Relaxed structures from a DFT study of these cases:
- the etch step (*Si)(*SiH)2SiH + Br2(g) → (*SiH)2SiHBr + *SiBr (Br2 breaking the Si-Si back bond) on Si(110), with one H on each top Si atom
- the etch step Br2(g) → Br (held as an anion, near the surface but with no covalent bond to it) + Br (on the site's own Si and its neighbour Si), with the surface's Si-Si parted (the first reaction of Br2 near the Si-Si back bond of (*Si)(*SiH)2SiH) on Si(110), with one H on each top Si atom

They can include metastable forms, forms that only their symmetry keeps from distorting, and reference structures, such as a clean host or a free molecule. Many lattices were held, and may come from another functional. Learned potentials proposed many of the starting structures, and made any amorphous part.

A slab (2 Br, 24 H and 60 Si atoms), relaxed in r2SCAN+rVV10 with the first 24 atoms held:
86
Lattice="11.531 0 0 0 10.8715 0 0 0 25" pbc="T T F"
H 0 0.874 6
H 3.844 0.874 6
H 7.687 0.874 6
H 1.922 3.203 6
H 5.766 3.203 6
H 9.609 3.203 6
H 0 6.309 6
H 3.844 6.309 6
H 7.687 6.309 6
H 1.922 8.639 6
H 5.766 8.639 6
H 9.609 8.639 6
Si 0 0 7.214
Si 3.844 0 7.214
Si 7.687 0 7.214
Si 1.922 4.077 7.214
Si 5.766 4.077 7.214
Si 9.609 4.077 7.214
Si 0 5.436 7.214
Si 3.844 5.436 7.214
Si 7.687 5.436 7.214
Si 1.922 9.513 7.214
Si 5.766 9.513 7.214
Si 9.609 9.513 7.214
Si 0 1.37 9.126
Si 3.835 1.366 9.113
Si 7.696 1.365 9.114
Si 1.921 2.731 9.133
Si 5.766 2.718 9.135
Si 9.61 2.73 9.133
Si 0 6.78 9.122
Si 3.843 6.793 9.143
Si 7.688 6.793 9.142
Si 1.907 8.141 9.119
Si 5.765 8.143 9.112
Si 9.624 8.141 9.119
Si 1.925 4.099 11.05
Si 9.605 4.099 11.05
Si 1.88 9.492 11.034
Si 5.765 9.515 11.004
Si 9.65 9.493 11.034
Si 3.804 10.816 10.973
Si 7.726 10.816 10.974
Si 0 0.045 11.065
Si 5.765 4.105 11.055
Si -0.001 5.447 11.055
Si 3.84 5.457 11.092
Si 7.69 5.457 11.092
Si 5.765 2.475 12.74
Si 3.772 1.282 12.871
Si 7.759 1.282 12.871
Si 5.765 8.204 12.936
Si 0 1.459 12.977
Si 1.964 2.784 12.987
Si 9.567 2.784 12.987
Si -0.001 6.781 12.991
Si 3.861 6.834 13.013
Si 7.669 6.834 13.013
Si 1.908 8.159 12.973
Si 9.621 8.159 12.972
Si 3.818 0.005 14.834
Si 7.71 0.006 14.834
Si 0 0.068 14.849
Si 5.764 9.586 14.822
Br 5.766 3.13 14.913
Si 2.02 4.146 14.93
Si 9.509 4.145 14.931
Si -0.001 5.395 14.899
Si 1.888 9.563 14.856
Si 9.641 9.565 14.854
Si 3.71 5.823 15.151
Si 7.819 5.823 15.15
H 2.995 6.886 15.92
H 8.534 6.887 15.92
H 3.788 0.913 16.016
H 7.74 0.913 16.017
H 5.765 8.707 16.019
H 0 0.907 16.085
H 2.007 3.237 16.116
H 9.522 3.237 16.117
H -0.001 6.298 16.091
H 1.829 8.753 16.105
H 9.7 8.754 16.103
Si 5.764 5.591 16.382
H 5.765 4.358 17.206
Br 5.76 7.097 18.074

A slab (2 Br, 24 H and 60 Si atoms), relaxed in r2SCAN+rVV10 with the first 24 atoms held:
86
Lattice="11.531 0 0 0 10.8715 0 0 0 27.5" pbc="T T F"
H 0 0.874 6
H 3.844 0.874 6
H 7.687 0.874 6
H 1.922 3.203 6
H 5.766 3.203 6
H 9.609 3.203 6
H 0 6.309 6
H 3.844 6.309 6
H 7.687 6.309 6
H 1.922 8.639 6
H 5.766 8.639 6
H 9.609 8.639 6
Si 0 0 7.214
Si 3.844 0 7.214
Si 7.687 0 7.214
Si 1.922 4.077 7.214
Si 5.766 4.077 7.214
Si 9.609 4.077 7.214
Si 0 5.436 7.214
Si 3.844 5.436 7.214
Si 7.687 5.436 7.214
Si 1.922 9.513 7.214
Si 5.766 9.513 7.214
Si 9.609 9.513 7.214
Si -0.001 1.359 9.126
Si 3.843 1.36 9.126
Si 7.688 1.36 9.126
Si 1.921 2.717 9.126
Si 5.765 2.717 9.126
Si 9.609 2.718 9.126
Si 0 6.796 9.126
Si 3.844 6.797 9.124
Si 7.687 6.795 9.126
Si 1.922 8.153 9.126
Si 5.766 8.154 9.125
Si 9.608 8.153 9.126
Si 3.844 0 11.043
Si 7.686 0.001 11.043
Si 1.92 4.077 11.042
Si 5.767 4.077 11.044
Si 9.609 4.078 11.043
Si -0.001 5.436 11.043
Si 3.844 5.433 11.038
Si 7.687 5.437 11.045
Si 1.922 9.513 11.043
Si 5.766 9.513 11.043
Si 9.607 9.512 11.043
Si 11.529 10.869 11.042
Si 3.844 6.806 12.948
Si 3.845 1.359 12.962
Si 7.687 1.361 12.96
Si 11.528 1.353 12.96
Si 1.918 2.71 12.954
Si 5.766 2.72 12.964
Si 9.61 2.717 12.959
Si 7.687 6.794 12.964
Si 11.529 6.796 12.961
Si 1.918 8.156 12.962
Si 5.77 8.159 12.965
Si 9.607 8.155 12.962
Si 3.833 5.398 14.827
Si 1.903 4.074 14.866
Si 5.772 4.085 14.88
Si 9.605 4.083 14.869
Si 7.689 5.433 14.877
Si 11.523 5.428 14.869
Si 1.925 9.521 14.873
Si 5.769 9.525 14.874
Si 9.608 9.522 14.871
Si 0.001 10.859 14.871
Si 3.846 10.863 14.871
Si 7.689 10.866 14.869
H 3.775 6.322 16.037
H 0.002 0.864 16.081
H 3.843 0.864 16.084
H 7.689 0.868 16.081
H 1.917 3.209 16.083
H 5.754 3.208 16.088
H 9.612 3.211 16.082
H 0 6.298 16.084
H 7.699 6.303 16.09
H 1.93 8.644 16.084
H 9.608 8.646 16.081
H 5.772 8.651 16.084
Br 4.858 6.287 17.905
Br 6.01 6.477 19.932

A slab (2 Br, 24 H and 60 Si atoms), relaxed in r2SCAN+rVV10 with the first 24 atoms held:
86
Lattice="11.531 0 0 0 10.8715 0 0 0 27.5" pbc="T T F"
H 0 0.874 6
H 3.844 0.874 6
H 7.687 0.874 6
H 1.922 3.203 6
H 5.766 3.203 6
H 9.609 3.203 6
H 0 6.309 6
H 3.844 6.309 6
H 7.687 6.309 6
H 1.922 8.639 6
H 5.766 8.639 6
H 9.609 8.639 6
Si 0 0 7.214
Si 3.844 0 7.214
Si 7.687 0 7.214
Si 1.922 4.077 7.214
Si 5.766 4.077 7.214
Si 9.609 4.077 7.214
Si 0 5.436 7.214
Si 3.844 5.436 7.214
Si 7.687 5.436 7.214
Si 1.922 9.513 7.214
Si 5.766 9.513 7.214
Si 9.609 9.513 7.214
Si 0.004 1.361 9.125
Si 3.843 1.361 9.126
Si 7.685 1.363 9.124
Si 1.925 2.72 9.121
Si 5.763 2.719 9.125
Si 9.61 2.718 9.125
Si 0.002 6.795 9.119
Si 3.844 6.793 9.138
Si 7.683 6.798 9.122
Si 9.61 8.148 9.117
Si 1.923 8.153 9.13
Si 5.761 8.155 9.13
Si 3.84 0.006 11.045
Si 1.92 4.078 11.036
Si 5.766 4.08 11.046
Si 9.605 4.081 11.04
Si 0.001 5.434 11.03
Si 7.685 5.44 11.038
Si 1.93 9.509 11.05
Si 5.759 9.518 11.048
Si 9.614 9.519 11.018
Si 0.004 10.87 11.039
Si 7.69 10.864 11.029
Si 3.846 5.431 11.067
Si 1.905 2.706 12.937
Si 5.74 2.665 12.92
Si 0.005 6.813 12.923
Si 7.687 6.84 12.923
Si 9.625 8.167 12.925
Si 3.814 1.329 12.986
Si 7.691 1.317 12.962
Si 11.51 1.357 12.954
Si 9.589 2.718 12.953
Si 3.89 6.798 12.989
Si 1.938 8.155 12.982
Si 5.775 8.202 12.999
Si 1.788 4.075 14.823
Si 9.612 4.11 14.845
Si 7.746 5.503 14.824
Si 11.476 5.466 14.822
Si 9.621 9.492 14.845
Si 3.829 0.005 14.924
Si 6.338 3.684 14.931
Si 1.91 9.538 14.884
Si 5.765 9.551 14.936
Si 7.718 10.841 14.898
Si 11.516 10.864 14.861
Si 3.469 5.654 15.013
H 6.975 2.654 15.786
H 3.078 6.68 16.014
H 9.639 8.599 16.042
H 7.807 0.803 16.127
H 3.796 0.911 16.107
H 11.499 0.861 16.075
H 1.787 3.247 16.062
H 9.593 3.281 16.085
H 7.656 6.275 16.096
H 11.513 6.312 16.052
H 5.758 8.634 16.114
H 1.861 8.688 16.108
Br 4.756 4.247 16.523
Br 5.839 1.818 17.983

A slab (2 Br, 24 H and 60 Si atoms), relaxed in r2SCAN+rVV10 with the first 24 atoms held:
86
Lattice="11.531 0 0 0 10.8715 0 0 0 27.5" pbc="T T F"
H 0 0.874 6
H 3.844 0.874 6
H 7.687 0.874 6
H 1.922 3.203 6
H 5.766 3.203 6
H 9.609 3.203 6
H 0 6.309 6
H 3.844 6.309 6
H 7.687 6.309 6
H 1.922 8.639 6
H 5.766 8.639 6
H 9.609 8.639 6
Si 0 0 7.214
Si 3.844 0 7.214
Si 7.687 0 7.214
Si 1.922 4.077 7.214
Si 5.766 4.077 7.214
Si 9.609 4.077 7.214
Si 0 5.436 7.214
Si 3.844 5.436 7.214
Si 7.687 5.436 7.214
Si 1.922 9.513 7.214
Si 5.766 9.513 7.214
Si 9.609 9.513 7.214
Si 0 1.359 9.126
Si 3.843 1.359 9.126
Si 7.689 1.359 9.126
Si 1.921 2.718 9.127
Si 5.766 2.714 9.121
Si 9.61 2.718 9.127
Si 0 6.795 9.126
Si 3.843 6.797 9.125
Si 7.688 6.797 9.125
Si 1.921 8.153 9.126
Si 5.766 8.153 9.126
Si 9.611 8.153 9.126
Si 0 0 11.044
Si 1.921 4.078 11.044
Si 5.765 4.083 11.03
Si 9.61 4.078 11.043
Si 0 5.437 11.045
Si 3.842 5.437 11.043
Si 7.689 5.437 11.042
Si 1.921 9.512 11.044
Si 5.766 9.511 11.045
Si 9.611 9.511 11.044
Si 3.843 10.868 11.041
Si 7.689 10.868 11.041
Si 5.766 2.705 12.934
Si 0 1.36 12.963
Si 3.84 1.356 12.959
Si 7.693 1.355 12.959
Si 1.922 2.719 12.962
Si 9.61 2.72 12.961
Si 0 6.794 12.966
Si 3.844 6.796 12.961
Si 7.688 6.796 12.961
Si 1.921 8.155 12.964
Si 5.766 8.155 12.967
Si 9.611 8.155 12.965
Si 5.765 4.111 14.81
Si 1.92 4.08 14.877
Si 9.612 4.079 14.876
Si 0 5.425 14.875
Si 3.834 5.43 14.875
Si 7.697 5.429 14.875
Si 1.923 9.524 14.872
Si 5.766 9.524 14.875
Si 9.609 9.525 14.873
Si 0 10.864 14.872
Si 3.845 10.867 14.873
Si 7.687 10.867 14.873
H 5.761 3.139 15.985
H 0 0.867 16.084
H 3.845 0.875 16.081
H 7.684 0.876 16.08
H 1.926 3.208 16.09
H 9.608 3.205 16.088
H -0.001 6.298 16.087
H 3.861 6.302 16.087
H 7.67 6.302 16.086
H 1.924 8.651 16.085
H 5.765 8.653 16.089
H 9.608 8.652 16.086
Br 5.841 3.481 18.062
Br 5.916 3.617 20.402

A slab (2 Br, 24 H and 60 Si atoms), relaxed in r2SCAN+rVV10 with the first 24 atoms held:
86
Lattice="11.531 0 0 0 10.8715 0 0 0 27.5" pbc="T T F"
H 0 0.874 6
H 3.844 0.874 6
H 7.687 0.874 6
H 1.922 3.203 6
H 5.766 3.203 6
H 9.609 3.203 6
H 0 6.309 6
H 3.844 6.309 6
H 7.687 6.309 6
H 1.922 8.639 6
H 5.766 8.639 6
H 9.609 8.639 6
Si 0 0 7.214
Si 3.844 0 7.214
Si 7.687 0 7.214
Si 1.922 4.077 7.214
Si 5.766 4.077 7.214
Si 9.609 4.077 7.214
Si 0 5.436 7.214
Si 3.844 5.436 7.214
Si 7.687 5.436 7.214
Si 1.922 9.513 7.214
Si 5.766 9.513 7.214
Si 9.609 9.513 7.214
Si 0 1.36 9.126
Si 3.843 1.361 9.125
Si 7.687 1.361 9.126
Si 1.921 2.718 9.126
Si 5.765 2.718 9.126
Si 9.61 2.717 9.126
Si 0 6.796 9.125
Si 3.844 6.795 9.126
Si 7.688 6.796 9.125
Si 1.922 8.153 9.127
Si 5.766 8.152 9.122
Si 9.609 8.153 9.126
Si 0 0.001 11.043
Si 3.843 0.001 11.042
Si 7.689 0.001 11.043
Si 1.92 4.079 11.041
Si 5.766 4.076 11.044
Si 9.609 4.077 11.043
Si 3.843 5.434 11.043
Si 7.687 5.435 11.041
Si 11.529 5.437 11.043
Si 1.922 9.514 11.043
Si 5.766 9.517 11.035
Si 9.61 9.514 11.042
Si 5.765 8.144 12.944
Si 0 1.36 12.962
Si 3.842 1.367 12.955
Si 7.689 1.355 12.964
Si 1.919 2.722 12.959
Si 5.768 2.718 12.964
Si 9.61 2.717 12.961
Si 3.84 6.793 12.961
Si 7.691 6.792 12.96
Si 11.529 6.798 12.961
Si 1.921 8.155 12.961
Si 9.608 8.158 12.961
Si 5.754 9.55 14.822
Si 3.827 0.004 14.867
Si 1.922 4.089 14.869
Si 5.768 4.087 14.871
Si 9.611 4.085 14.87
Si 0 5.43 14.87
Si 3.846 5.429 14.872
Si 7.69 5.427 14.87
Si 1.916 9.521 14.872
Si 9.611 9.515 14.878
Si 7.692 10.862 14.882
Si 11.526 10.864 14.871
H 5.688 8.621 16.028
H 3.849 0.865 16.087
H 7.668 0.87 16.087
H 11.527 0.862 16.086
H 1.92 3.216 16.081
H 5.766 3.215 16.084
H 9.613 3.216 16.085
H 0.004 6.302 16.084
H 3.848 6.303 16.085
H 7.692 6.303 16.079
H 9.628 8.634 16.083
H 1.924 8.654 16.089
Br 6.762 8.647 17.883
Br 7.899 8.43 19.918

A slab (2 Br, 24 H and 60 Si atoms), relaxed in r2SCAN+rVV10 with the first 24 atoms held:
86
Lattice="11.531 0 0 0 10.8715 0 0 0 27.5" pbc="T T F"
H 0 0.874 6
H 3.844 0.874 6
H 7.687 0.874 6
H 1.922 3.203 6
H 5.766 3.203 6
H 9.609 3.203 6
H 0 6.309 6
H 3.844 6.309 6
H 7.687 6.309 6
H 1.922 8.639 6
H 5.766 8.639 6
H 9.609 8.639 6
Si 0 0 7.214
Si 3.844 0 7.214
Si 7.687 0 7.214
Si 1.922 4.077 7.214
Si 5.766 4.077 7.214
Si 9.609 4.077 7.214
Si 0 5.436 7.214
Si 3.844 5.436 7.214
Si 7.687 5.436 7.214
Si 1.922 9.513 7.214
Si 5.766 9.513 7.214
Si 9.609 9.513 7.214
Si 0 1.36 9.126
Si 3.843 1.359 9.126
Si 7.688 1.359 9.126
Si 1.921 2.718 9.127
Si 5.766 2.715 9.121
Si 9.61 2.718 9.127
Si 0 6.795 9.126
Si 3.843 6.797 9.125
Si 7.688 6.797 9.125
Si 1.921 8.153 9.126
Si 5.766 8.153 9.126
Si 9.61 8.153 9.126
Si 0 0.001 11.044
Si 1.921 4.078 11.045
Si 5.765 4.082 11.031
Si 9.609 4.077 11.044
Si -0.001 5.436 11.045
Si 3.842 5.437 11.041
Si 7.689 5.437 11.042
Si 1.92 9.513 11.043
Si 5.766 9.512 11.045
Si 9.611 9.512 11.044
Si 3.843 10.869 11.041
Si 7.688 10.869 11.043
Si 5.765 2.706 12.935
Si 0 1.36 12.963
Si 3.84 1.355 12.959
Si 7.691 1.355 12.962
Si 1.922 2.719 12.964
Si 9.609 2.719 12.962
Si 0 6.794 12.964
Si 3.843 6.796 12.959
Si 7.689 6.795 12.961
Si 1.921 8.154 12.961
Si 5.766 8.153 12.965
Si 9.611 8.155 12.963
Si 5.766 4.108 14.815
Si 1.922 4.082 14.878
Si 9.612 4.081 14.876
Si 0.001 5.426 14.873
Si 3.837 5.431 14.873
Si 7.697 5.43 14.873
Si 1.922 9.523 14.87
Si 5.765 9.52 14.875
Si 9.608 9.524 14.872
Si 0 10.864 14.871
Si 3.845 10.863 14.871
Si 7.685 10.864 14.875
H 5.774 3.136 15.99
H 0.001 0.865 16.084
H 3.846 0.869 16.08
H 7.68 0.87 16.086
H 1.928 3.213 16.093
H 9.606 3.209 16.089
H 0 6.298 16.086
H 3.86 6.309 16.08
H 7.672 6.302 16.084
H 1.922 8.65 16.082
H 5.763 8.648 16.09
H 9.609 8.651 16.085
Br 5.714 3.596 18.072
Br 5.655 3.872 20.399

A slab (2 Br, 24 H and 60 Si atoms), relaxed in r2SCAN+rVV10 with the first 24 atoms held:
86
Lattice="11.531 0 0 0 10.8715 0 0 0 27.5" pbc="T T F"
H 0 0.874 6
H 3.844 0.874 6
H 7.687 0.874 6
H 1.922 3.203 6
H 5.766 3.203 6
H 9.609 3.203 6
H 0 6.309 6
H 3.844 6.309 6
H 7.687 6.309 6
H 1.922 8.639 6
H 5.766 8.639 6
H 9.609 8.639 6
Si 0 0 7.214
Si 3.844 0 7.214
Si 7.687 0 7.214
Si 1.922 4.077 7.214
Si 5.766 4.077 7.214
Si 9.609 4.077 7.214
Si 0 5.436 7.214
Si 3.844 5.436 7.214
Si 7.687 5.436 7.214
Si 1.922 9.513 7.214
Si 5.766 9.513 7.214
Si 9.609 9.513 7.214
Si 0.001 1.36 9.125
Si 3.843 1.359 9.126
Si 7.687 1.36 9.126
Si 1.922 2.718 9.127
Si 5.765 2.716 9.125
Si 9.61 2.716 9.125
Si 0.001 6.795 9.126
Si 3.843 6.795 9.127
Si 7.687 6.799 9.121
Si 1.922 8.154 9.127
Si 5.764 8.154 9.126
Si 9.611 8.154 9.126
Si 0.002 0.001 11.044
Si 3.843 0.001 11.044
Si 7.687 0.001 11.045
Si 1.922 4.077 11.046
Si 5.763 4.076 11.042
Si 9.611 4.077 11.041
Si 0.001 5.435 11.044
Si 3.843 5.436 11.044
Si 7.687 5.431 11.03
Si 1.922 9.512 11.045
Si 5.765 9.515 11.043
Si 9.611 9.516 11.041
Si 7.688 6.807 12.935
Si 0.001 1.359 12.963
Si 3.843 1.358 12.964
Si 7.688 1.36 12.964
Si 1.922 2.719 12.966
Si 5.765 2.718 12.962
Si 9.61 2.718 12.959
Si 0 6.794 12.963
Si 3.844 6.794 12.963
Si 1.922 8.153 12.963
Si 5.762 8.157 12.962
Si 9.614 8.157 12.958
Si 7.687 5.402 14.814
Si 1.921 4.088 14.876
Si 5.756 4.082 14.875
Si 9.618 4.081 14.874
Si 0.001 5.432 14.877
Si 3.841 5.432 14.878
Si 1.922 9.52 14.872
Si 5.768 9.52 14.875
Si 9.608 9.519 14.87
Si 0 10.861 14.871
Si 3.845 10.86 14.873
Si 7.688 10.863 14.874
H 7.684 6.373 15.989
H 3.844 0.861 16.086
H 7.689 0.864 16.087
H 11.529 0.861 16.084
H 1.921 3.215 16.089
H 5.781 3.207 16.085
H 9.593 3.206 16.083
H 3.848 6.304 16.09
H 11.524 6.303 16.09
H 1.922 8.647 16.084
H 5.772 8.641 16.084
H 9.608 8.638 16.077
Br 7.76 5.889 18.052
Br 7.84 5.597 20.376

A slab (2 Br, 24 H and 60 Si atoms), relaxed in r2SCAN+rVV10 with the first 24 atoms held:
86
Lattice="11.531 0 0 0 10.8715 0 0 0 25" pbc="T T F"
H 0 0.874 6
H 3.844 0.874 6
H 7.687 0.874 6
H 1.922 3.203 6
H 5.766 3.203 6
H 9.609 3.203 6
H 0 6.309 6
H 3.844 6.309 6
H 7.687 6.309 6
H 1.922 8.639 6
H 5.766 8.639 6
H 9.609 8.639 6
Si 0 0 7.214
Si 3.844 0 7.214
Si 7.687 0 7.214
Si 1.922 4.077 7.214
Si 5.766 4.077 7.214
Si 9.609 4.077 7.214
Si 0 5.436 7.214
Si 3.844 5.436 7.214
Si 7.687 5.436 7.214
Si 1.922 9.513 7.214
Si 5.766 9.513 7.214
Si 9.609 9.513 7.214
Si 0 1.372 9.123
Si 3.837 1.365 9.114
Si 7.695 1.364 9.114
Si 1.923 2.73 9.132
Si 5.766 2.72 9.141
Si 9.609 2.729 9.132
Si 0 6.78 9.121
Si 3.844 6.792 9.14
Si 7.686 6.793 9.14
Si 1.907 8.14 9.118
Si 5.765 8.144 9.116
Si 9.623 8.14 9.117
Si 1.927 4.098 11.048
Si 9.606 4.099 11.047
Si 1.879 9.494 11.029
Si 5.765 9.513 11.015
Si 9.651 9.493 11.029
Si 3.806 10.815 10.974
Si 7.725 10.815 10.975
Si -0.001 0.044 11.056
Si 5.766 4.102 11.068
Si 0.001 5.446 11.053
Si 3.843 5.456 11.086
Si 7.689 5.456 11.086
Si 5.766 2.482 12.772
Si 3.776 1.281 12.87
Si 7.756 1.282 12.869
Si 0 1.451 12.969
Si 1.962 2.773 12.978
Si 9.569 2.775 12.978
Si 0.001 6.775 12.991
Si 3.855 6.838 13
Si 7.677 6.837 13.001
Si 1.906 8.16 12.965
Si 5.766 8.203 12.955
Si 9.627 8.16 12.965
Si 3.814 0.012 14.838
Si 7.721 0.012 14.836
Si 0.002 0.064 14.844
Si 5.768 9.603 14.842
Si 9.645 9.56 14.85
Si 2.015 4.123 14.923
Si 9.515 4.124 14.924
Si 0 5.383 14.898
Si 1.891 9.56 14.851
Br 5.766 3.084 14.957
Si 3.695 5.801 15.119
Si 7.833 5.801 15.121
H 2.962 6.853 15.891
H 8.565 6.855 15.892
H 3.769 0.917 16.021
H 7.764 0.917 16.019
H 0.002 0.906 16.079
H 2.012 3.221 16.113
H 9.519 3.222 16.113
H 0.001 6.281 16.093
H 1.829 8.747 16.099
H 9.705 8.747 16.098
H 5.769 8.755 16.064
Si 5.763 5.772 16.316
H 5.762 7.046 17.082
Br 5.761 4.3 18.022
